{"formula": "gaseous SeH(NHtBu)", "case": "name: (tert-butylamido)hydridoselenium", "xc": "ωB97M-V//ωB97X-D3(BJ)", "Se 4p weight in the hole orbital created by vertical ionization [%]": 94, "√⟨r²⟩ of the orbital emptied upon vertical ionization [Å]": 1.5}